{"formula": "CuNi5Al2", "sg": "I4/mmm", "xc": "MACE-MPA-0 (machine-learned potential)", "heat of formation [eV/atom]": -0.4}
{"formula": "VRuFe2", "sg": "P4/mmm", "xc": "revTPSS", "remark": "doubtful", "heat of formation [eV/atom]": 0.0}
{"formula": "ordered Sc2Rh4ZnAl0.5Ga0.5", "sg": "I4/mmm", "xc": "r²SCAN", "heat of formation [eV/atom]": -1.0}
{"formula": "LuScNb2Si2", "sg": "Ima2", "xc": "r2SCAN+SOC", "remark": "doubtful: it includes the strain energy of another functional's geometry", "heat of formation [eV/atom]": -0.7}
{"formula": "CaAgAuSiTe3Se", "sg": "P1", "xc": "SCAN", "remark": "doubtful: it includes the strain energy of another functional's geometry", "heat of formation [eV/atom]": -0.5}
{"formula": "CuFeSb", "sg": "P4/nmm", "xc": "SCAN+rVV10", "remark": "doubtful: it includes the strain energy of another functional's geometry", "heat of formation [eV/atom]": 0.0}
{"formula": "ordered Co3PdSi0.5Ge1.5", "sg": "P3m1", "xc": "PBEsol", "heat of formation [eV/atom]": -0.3}
{"formula": "ordered AlP0.4As0.2Sb0.4", "sg": "I-4m2", "xc": "PBEsol+D3", "heat of formation [eV/atom]": -0.3}
{"formula": "Sn2C", "sg": "Fm-3m", "xc": "HSE06", "heat of formation [eV/atom]": 1.6}
{"formula": "NaLa2TlSe3S", "sg": "C2/m", "case": "C2/m order with 42% unlike pairs", "xc": "PET-MAD-S 1.6 (machine-learned potential)", "heat of formation [eV/atom]": -1.9}
{"formula": "EuAgTeF", "sg": "P4/nmm", "xc": "r²SCAN", "remark": "doubtful: it includes the strain energy of another functional's geometry", "heat of formation [eV/atom]": -2.1}
{"formula": "Li3Y3Pd2PtSi3", "sg": "Imm2", "xc": "PBEsol", "heat of formation [eV/atom]": -0.8}